Calculated properties

| Crystal | Space group | System | Functional | Work function Φ [eV] |
|---|---|---|---|---|
| NiAu3(103) surface | #123 | - | r2SCAN+rVV10 | 5.06 |
| SrCu4Si2(010) surface | #65 | - | DFT-r2SCAN | 1.76 |
| Pr3GaTe2(010) surface | #70 | - | r2SCAN+rVV10 | 3.55 |
| Ta3Pd2(01-15) surface | #166 | - | r2SCAN+rVV10 | 4.60 |
| Sr3Cu4Zn4(114) surface | #71 | - | DFT-r2SCAN | 3.06 |
| Ag8Cd(301) surface | #139 | - | DFT-r2SCAN | 4.38 |
| ScGe(101) surface | #63 | - | DFT-r2SCAN | 4.10 |
| NaMg4Sn2(221) surface | #136 | - | DFT-r2SCAN | 4.01 |
| Gd2ReC2(011) surface | #62 | - | r2SCAN+rVV10 | 2.38 |
| Ge3Te4 | R-3m | (01-18) surface | DFT-r2SCAN | 4.53 |
| Sc6Al2N | Fm-3m | (311) surface | DFT-r2SCAN | 3.37 |
| La3RhSn | Pnma | (102) surface | DFT-r2SCAN | 3.14 |
| La6ZnSi2 | Ama2 | (010) surface | DFT-r2SCAN | 2.41 |
| Mn4Fe2Ga3 | P-3m1 | (01-12) surface | DFT-r2SCAN | 4.19 |
| Hf2ZrSnN(010) surface | #63 | - | DFT-r2SCAN | 4.56 |
| MoRh2(210) surface | #62 | - | DFT-r2SCAN | 4.71 |